SiPN3 (space group #9) / DFT-r2SCAN / density 2.99 g/cc / formation energy with respect to competing phases 8 meV per atom / cohesive energy 5.30 eV atom⁻¹
CaIn2Se4 (space group #166) / r2SCAN+rVV10 / density 4.77 g/cc / formation energy with respect to competing phases 32 meV per atom / cohesive energy 3.72 eV atom⁻¹
PZT 50/50 (space group #107) / DFT-r2SCAN / density 7.94 g/cc / formation energy with respect to competing phases 31 meV per atom / cohesive energy 5.92 eV atom⁻¹
PbFCl-type CaBrF (space group P4/nmm) / r2SCAN+rVV10 / density 3.89 g/cc / formation energy with respect to competing phases -42 meV per atom / cohesive energy 4.86 eV atom⁻¹
cesium triborate (space group #19) / DFT-r2SCAN / density 3.22 g/cc / formation energy with respect to competing phases 6 meV per atom / cohesive energy 6.30 eV atom⁻¹ [experiment: density = 3.357 g/cm³ (single crystal)]
MgV2O5 (space group #63) / r2SCAN+U / density 3.39 g/cc / formation energy with respect to competing phases 20 meV per atom
Y2Zr2N3 (space group R-3m) / DFT-r2SCAN / density 6.21 g/cc / formation energy with respect to competing phases 107 meV per atom / cohesive energy 6.46 eV atom⁻¹ / N(EF) 0.55 per eV per atom
BiMg2N3 (space group C2/m), no spin / DFT-r2SCAN / density 7.12 g/cc / cohesive energy 3.50 eV atom⁻¹